r2SCAN+rVV10 run on (001)-oriented polar orthorhombic Hf0.5Zr0.5O2 (space group Pca2_1) between short-circuited hafnium-terminated HfN(111) electrodes, 8 cation planes thick, ordered alloy, rock-salt HfN strained to fit the film, abrupt single-domain model, polarization counted from cubic fluorite, polarized from bottom to top, with one O moved from the film's outermost layer into the electrode at the bottom interface, one per 79 Å², neutral cell, planes counted from the interface that the polarization points away from (remark: not checked against measurements; the electrode is strained by up to 5.3%; the film became distorted at an interface) finished: defect-induced band-edge shift in cation plane 7 (referenced to EF) = -0.01 eV, defect-induced band-edge shift in cation plane 8 (referenced to EF) = -0.01 eV